Simulation summary

According to SCAN+rVV10, Al₆P₂As₃Sb in Pmm2 has a hole mass (harmonic mean over directions) of 0.311 m_e. According to PBEsol, Ag₆Pt₇ in R3̄m has a bulk modulus of 178 GPa. According to AM05, a neutral Ti interstitial in TiNbC in R3m (24-atom cell, from the pure elements) (remark: doubtful: it includes the strain energy of another functional's geometry) has a defect formation energy of 4.14 eV. At the PBEsol level, the (0001) surface of ZrFe₆Ge₄ in R3̄m (slab thickness = 13.1 Å) (remark: not the ground state) shows a density of states within about 0.2 eV of the Fermi level of 0.969 states/eV per atom, a spin polarisation near the Fermi level of -23.39 % and a largest spin moment on one atom of 2.081 μB. According to HSE06+D3, a two-dimensional (2D) nanosheet of ordered MoS₁.₅Se₀.₅ in Pmc2₁ (2L) has a cleavage energy of 0.38 J/m2. According to PBEsol, ordered Sr₀.₅Ca₀.₅Cu₂Al₃ in P6/mmm (remark: doubtful) has a density of states within about 0.4 eV of the Fermi level of 0.320 states/eV per atom. According to HISS, a two-dimensional (2D) nanosheet of MoTe₂ has a theoretical widest gap near the Fermi level of 1.588 eV and a theoretical gap between filled and empty levels of 1.588 eV. At the PBEsol level, the (101̄0) surface of LiCl in P6₃/mmc (slab thickness = 12.3 Å) shows a surface energy of 0.30 J/m2.